Calculated properties

TiSi2 deposited by thermal ALD (TiF4 pulse, then SiH4 pulse) on Si/Ti-terminated C54-TiSi2(131) (axes a < b < c), doses: 10 Pa for 2 s then 100 Pa for 10 s, with 5 s purges by a mean-field microkinetic model on rev-vdW-DF2 (worse than guessing on published processes) (remark: this model missed its lab check; some by-products' volatility is assumed; saturation is unsure, as dense layers rebuild the surface; no growth of TiSi2; that may be false, as this functional puts deposition too far uphill; the outcome rests on a by-product's vapour pressure, which is very unsure) => net Si deposition per ALD cycle at 300 °C 0.00 atoms/nm², net Ti deposition per ALD cycle at 300 °C 0.00 atoms/nm²
thermal ALD of ZrSi2 on Si-terminated ZrSi2(021) (axes c < a < b) from Zr(CH3O)(MeCp)2(CH3), then Si3H8, doses: 10 Pa for 2 s then 100 Pa for 10 s, with 5 s purges by a mean-field microkinetic model on RPBE//rev-vdW-DF2 (worse than guessing on published processes) (remark: this model missed its lab check; the model has no sink for the precursor's carbon, so any that stays limits growth; no growth of ZrSi2, with solid SiC favoured; that may be false, as this functional puts deposition too far uphill) => net Si deposition per ALD cycle at 300 °C 0.00 atoms/nm², net Zr deposition per ALD cycle at 300 °C 0.00 atoms/nm², net Si deposition per ALD cycle at 400 °C 0.00 atoms/nm², net Zr deposition per ALD cycle at 400 °C 0.00 atoms/nm²